First-principles data

crystal & space group & system & method & remark & result \\
\hline
ordered Ga$_{0.75}$Al$_{0.25}$P & #215 & magnesium at the gallium position & r2SCAN with HSE06 band edges & - & (0/-) acceptor level above the valence band 0.08 eV; (0/-) acceptor level below the conduction band 2.22 eV \\
dicalcium ruthenate & #14 & dilute Co dopant & r2SCAN & it replaces Ru & solution energy at the solubility limit -0.03 eV; volume change -6.9 Å³ per solute atom; μ$_{solute}$ 0.1 μ_B \\
Co$_2$FeAl(110) & #123 & Co$_2$FeAl-terminated, with Co$_2$FeAl beneath & r2SCAN & - & mean in-plane tensile surface stress 1.9 N/m \\
SrZr(PO$_4$)$_2$ & #2 & antisite strontium on the zirconium sublattice & r2SCAN with HSE06 band edges & further charges may be stable & FWHM at 300 K of the luminescence from electron capture by a centre of charge -1 0.83 eV \\
Rb$_3$Ac$_2$BiS$_6$ & #12 & vacant rubidium site, 2a (0, 0, 0), allowed μ$_i$ giving the lowest defect ΔH$_f$ & r2SCAN+rVV10 with HSE06 band edges & - & formation energy ΔE$_f$ with the Fermi level at the center of the bandgap 0.38 eV \\
SrMg$_2$I$_6$ & #12 & - & r2SCAN+rVV10 & - & calculated smallest same-k valence-to-conduction gap with SOC 3.58 eV \\
Mg$_8$Ga(110) & #139 & terminated by 3 Mg, with Mg$_2$Ga beneath & r2SCAN & - & work function φ 3.79 eV \\
2H-molybdenum disulfide & - & nitrogen at the sulfur position neighboring titanium at the molybdenum position & r2SCAN & N_S–Ti_Mo(-3) may not be converged; at or just beyond a band edge in HSE06 & (2-/3-) triple acceptor level above the valence band 1.14 eV \\
Bi$_{10}$Mo$_3$O$_{24}$ & #5 & interstitial oxygen, at the defect's most favorable μ limit & r2SCAN with HSE06 band edges & further charges may be stable & formation energy at the VBM for charge state 0 2.32 eV; formation energy at the VBM for charge state -2 4.45 eV \\
AgZnInSe$_3$ & #8 & antisite zinc on the silver sublattice & HSE06 & - & (+/0) donor level above the valence band 0.94 eV; (+/0) donor level below the conduction band 0.01 eV \\
alpha-alumina & #167 & zinc at the aluminum position neighboring zirconium at the aluminum position & r2SCAN & - & (2+/+) double donor level above the valence band -0.17 eV; (+/0) donor level above the valence band 0.18 eV; (0/-) acceptor level above the valence band 5.88 eV \\
MgZnPtO4 & Imma & (110) surface, ending in half a plane of Zn over 2 O & r2SCAN & - & surface energy σ 1.68 J m⁻² \\
magnesium oxide & - & vacant magnesium site neighboring hydrogen at an interstitial site & r2SCAN & - & metastable (2-/3-) triple acceptor level above the valence band 5.29 eV \\
AuSnF$_6$(010) & #2 & F-terminated, with F and F beneath, from the bulk band edges & HSE06 & - & electron affinity (EA) 6.40 eV \\
β-lithium phosphate & - & promethium at the lithium position, site 2a: 0 0.16 0 & HSE06 & 4f levels left out & (2+/0) transition level above the valence band 5.20 eV; (2+/0) transition level below the conduction band 2.81 eV; (0/-) acceptor level above the valence band 7.28 eV; (0/-) acceptor level below the conduction band 0.73 eV; (-/2-) double acceptor level above the valence band 7.39 eV; (-/2-) double acceptor level below the conduction band 0.62 eV \\
Hf2ZrPtAu2Al3 & Amm2 & (010) surface, ending in half a plane of Al over Au & r2SCAN & - & work function φ 4.55 eV \\